Calculated properties

DFT (PBEsol) gives tetragonal SrCu2Te2 [I4/mmm] a volume per atom of 23.5 Å^3/atom.
rMS-RPBEl predicts that rhombohedral AlNiF6 [R-3] (remark: doubtful: it includes the strain energy of another functional's geometry) has a ΔE_f of -2.34 eV atom⁻¹.
DFT (r2SCAN) predicts that tetragonal ZrPdAg [P4/nmm] has an a-axis lattice constant of 3.403 Å, a unit cell dimension c of 9.451 Å, a crystallographic density D_x of 9.271 g/cm³ and a mean nearest-neighbour distance of 2.785 Å.
mBEEF gives NaAsTe2 [R-3m] an electron band mass of 0.13 m_0.
PBEsol on HSE06 bands + spin-orbit coupling predicts that tetragonal ordered Mg0.5Zn0.5O [P-4m2] ((001) plane strained biaxially by -4.5%) has a one-third of the trace of the electron mobility tensor at 300 K of 175.2 cm² V⁻¹ s⁻¹, a mean μ_e in the strained plane at 300 K of 176.1 cm² V⁻¹ s⁻¹ and a μ_e,⊥(300 K) along the strain-plane normal of 173.4 cm² V⁻¹ s⁻¹.
hybrid DFT (HSE06) gives SiS2 [Pna21] a computed minimum direct band gap of 4.339 eV.
MS-B86bl gives monoclinic Ba2ScZrO6 [C2/m] (in the Ba2YZrO6 lattice) a density of states within about 0.2 eV of the Fermi energy of 0.675 states/eV per atom.
mBEEF gives trigonal Ni9GaGe2 [P-3m1] a computed VBM–CBM gap of 0.00 eV.